First-principles data

Q: What does r2SCAN give for monoclinic CHf8O24Sr8 in Pm, No. 6 (non-spin-polarized)?
A: The ρ_calc is 7.52 g cm⁻³ and the cohesive energy Ec is 6.86 eV per atom.

Task: estimate the r2SCAN result for hexagonal BNi4Y in P6/mmm, No. 191.
Answer: ρ_calc 7.62 g cm⁻³, energy relative to competing phases -22 meV/atom, cohesive energy Ec 5.28 eV per atom and electronic DOS g(EF) 0.38 per eV per atom

Q: What does r2SCAN+rVV10 give for trigonal MgSb4Se7 in P-3m1, No. 164?
A: The ρ_calc is 5.63 g cm⁻³, the energy relative to competing phases is 24 meV/atom and the cohesive energy Ec is 3.12 eV per atom.

Q: What does r2SCAN give for Pd6Au3Te in P21/m?
A: The ρ_calc is 13.66 g cm⁻³, the energy relative to competing phases is 3 meV/atom, the cohesive energy Ec is 3.89 eV per atom and the electronic DOS g(EF) is 0.40 per eV per atom.

Task: estimate the r2SCAN result for orthorhombic Pt3Te2 in Cmcm, No. 63.
Answer: ρ_calc 13.75 g cm⁻³, energy relative to competing phases 231 meV/atom, cohesive energy Ec 4.39 eV per atom and electronic DOS g(EF) 0.52 per eV per atom

Task: estimate the r2SCAN result for tetragonal O10Sn2Ti3 in P-421m, No. 113.
Answer: ρ_calc 5.40 g cm⁻³, energy relative to competing phases 26 meV/atom and cohesive energy Ec 5.98 eV per atom

Q: What does r2SCAN give for hexagonal GaNiU in P-62m, No. 189?
A: The ρ_calc is 11.70 g cm⁻³, the energy relative to competing phases is -27 meV/atom, the cohesive energy Ec is 4.72 eV per atom and the electronic DOS g(EF) is 0.51 per eV per atom.
As measured, it has a density of 11.6 g/cm³ (300 K).

Task: estimate the r2SCAN result for tetragonal Li4Pd3 in I4/mmm, No. 139.
Answer: ρ_calc 6.14 g cm⁻³, energy relative to competing phases 21 meV/atom, cohesive energy Ec 3.02 eV per atom and electronic DOS g(EF) 0.22 per eV per atom

Task: estimate the r2SCAN result for triclinic F48Ga7OsTa8 in P1, No. 1.
Answer: ρ_calc 4.61 g cm⁻³, energy relative to competing phases 135 meV/atom and cohesive energy Ec 5.06 eV per atom

Task: estimate the r2SCAN+rVV10 result for Pb2WO5 in C2/m.
Answer: ρ_calc 8.26 g cm⁻³, energy relative to competing phases 18 meV/atom and cohesive energy Ec 5.46 eV per atom

Task: estimate the optB86b-vdW result for orthorhombic As2Ba2Cd in Cmc21, No. 36.
Answer: ρ_calc 5.56 g cm⁻³ and energy relative to competing phases -51 meV/atom

Q: What does r2SCAN give for omega-B2W?
A: The ρ_calc is 12.45 g cm⁻³, the energy relative to competing phases is 34 meV/atom, the cohesive energy Ec is 7.12 eV per atom and the electronic DOS g(EF) is 0.25 per eV per atom.
In the lab, B2W (hexagonal) shows a density of 12.75 g/cm³.

Q: What does r2SCAN give for orthorhombic Ni2SiSr in Pmmn, No. 59?
A: The ρ_calc is 5.27 g cm⁻³, the energy relative to competing phases is -51 meV/atom, the cohesive energy Ec is 4.45 eV per atom and the electronic DOS g(EF) is 0.33 per eV per atom.

Q: What does optB88-vdW give for Ca2Cu in Pnma?
A: The ρ_calc is 2.71 g cm⁻³, the energy relative to competing phases is 0 meV/atom and the electronic DOS g(EF) is 0.74 per eV per atom.

Task: estimate the PBEsol result for cubic Co7Fe9 in Pm-3m, No. 221.
Answer: ρ_calc 8.64 g cm⁻³, energy relative to competing phases -1 meV/atom and electronic DOS g(EF) 0.60 per eV per atom

Task: estimate the r2SCAN result for orthorhombic Ge3Ti2 in Immm, No. 71.
Answer: ρ_calc 6.33 g cm⁻³, energy relative to competing phases 132 meV/atom, cohesive energy Ec 4.60 eV per atom and electronic DOS g(EF) 0.24 per eV per atom

Q: What does r2SCAN give for tetragonal Rh3SrZr2 in P4/mmm, No. 123?
A: The ρ_calc is 8.14 g cm⁻³, the cohesive energy Ec is 5.61 eV per atom and the electronic DOS g(EF) is 0.489 per eV per atom.

Task: estimate the r2SCAN result for Y4Ni3Ir in Pmm2.
Answer: ρ_calc 7.33 g cm⁻³, energy relative to competing phases 17 meV/atom, cohesive energy Ec 5.20 eV per atom and electronic DOS g(EF) 0.70 per eV per atom

Q: What does r2SCAN give for orthorhombic BFMg2O3 in Pnma, No. 62?
A: The ρ_calc is 3.09 g cm⁻³, the energy relative to competing phases is 4 meV/atom and the cohesive energy Ec is 5.82 eV per atom.

Q: What does r2SCAN give for chalcopyrite BeSnAs2 in I-42d?
A: The ρ_calc is 5.18 g cm⁻³, the energy relative to competing phases is -73 meV/atom and the cohesive energy Ec is 3.45 eV per atom.

Task: estimate the r2SCAN result for orthorhombic Ga4MgNa in Immm, No. 71.
Answer: ρ_calc 4.67 g cm⁻³, energy relative to competing phases 27 meV/atom, cohesive energy Ec 2.52 eV per atom and electronic DOS g(EF) 0.22 per eV per atom

Task: estimate the r2SCAN result for rhombohedral CaLu16O24 in R3, No. 146 (non-spin-polarized).
Answer: ρ_calc 9.38 g cm⁻³ and cohesive energy Ec 7.08 eV per atom

Q: What does r2SCAN give for GaRuO4 in P21/c?
A: The ρ_calc is 6.28 g cm⁻³, the energy relative to competing phases is 5 meV/atom and the cohesive energy Ec is 4.86 eV per atom.

Task: estimate the r2SCAN result for D019 SnV3 in P63/mmc, No. 194 (non-spin-polarized).
Answer: ρ_calc 7.32 g cm⁻³ and cohesive energy Ec 4.35 eV per atom

Task: estimate the r2SCAN+U result for rhombohedral B16Ni8O48Sn7Ti in R-3, No. 148.
Answer: ρ_calc 5.05 g cm⁻³ and energy relative to competing phases 1 meV/atom

Task: estimate the r2SCAN result for orthorhombic Hf3IrN in Cmcm, No. 63.
Answer: ρ_calc 15.10 g cm⁻³, energy relative to competing phases -8 meV/atom, cohesive energy Ec 7.51 eV per atom and electronic DOS g(EF) 0.38 per eV per atom

Q: What does r2SCAN give for orthorhombic Gd2HfS5 in Pnma, No. 62?
A: The ρ_calc is 6.59 g cm⁻³, the energy relative to competing phases is -11 meV/atom and the cohesive energy Ec is 5.81 eV per atom.

Task: estimate the r2SCAN result for MnRuAs in P-62m.
Answer: ρ_calc 8.66 g cm⁻³, energy relative to competing phases -73 meV/atom, cohesive energy Ec 4.52 eV per atom and electronic DOS g(EF) 0.20 per eV per atom

Q: What does r2SCAN+rVV10 give for orthorhombic N4Ti3Zr in Cmmm, No. 65?
A: The ρ_calc is 5.97 g cm⁻³, the energy relative to competing phases is 53 meV/atom, the cohesive energy Ec is 6.96 eV per atom and the electronic DOS g(EF) is 0.41 per eV per atom.

Task: estimate the r2SCAN+rVV10 result for YMnSi in P4/nmm.
Answer: ρ_calc 4.98 g cm⁻³, energy relative to competing phases -15 meV/atom, cohesive energy Ec 4.89 eV per atom and electronic DOS g(EF) 0.39 per eV per atom

Task: estimate the r2SCAN result for ZnSc2S4 in Fd-3m.
Answer: ρ_calc 3.26 g cm⁻³, energy relative to competing phases 3 meV/atom and cohesive energy Ec 4.90 eV per atom

Task: estimate the r2SCAN+rVV10 result for cubic B12Y in Fm-3m, No. 225.
Answer: ρ_calc 3.46 g cm⁻³, energy relative to competing phases -15 meV/atom, cohesive energy Ec 6.42 eV per atom and electronic DOS g(EF) 0.07 per eV per atom
Experimentally, B12Y (Fm-3m) has a density of 3.44 g/cm³ (cubic).